Computed values

## a-Nb2O5, reaction Nb-O + H2 → Nb-H + H-O of one molecule with one Nb-O bond, TS structure for a 2 Å scissile bond chosen as representative, where the attacked niobium has 6 O ligands and the leaving oxygen binds 2 Nb at 163° to the bond
r2SCAN+rVV10 results
remark: a learned potential made the glass; reducing the cations instead may be far more favourable; the attacked bond doesn't fully break; a higher saddle may lie on the way
partial charge of the attacked niobium from Bader analysis: 2.73 e
Bader charge on the leaving O atom: -1.20 e
atoms-in-molecules (AIM) net charge of the molecule's attacking hydrogen: -0.39 e
net atomic charge of the transferred H from Bader analysis: 0.52 e